First-principles data

low-density a-InGaZnO$_4$ model with ρ = 5.24 g·cm⁻³, Ga atom (bonded to 4 O; 3.61 Å from the defect) at an O vacancy (charge 0; the missing O was bonded to 2 In and 1 Zn; nearest metals In at 1.8 Å, Zn at 2.1 Å, In at 2.5 Å, Ga at 3.1 Å and Ga at 3.6 Å) / HSE06 on r²SCAN geometries (remark: such values missed their lab check; a learned potential made the glass) / ⁷¹Ga quadrupole coupling C_Q (eQV_zz/h): 19.0 MHz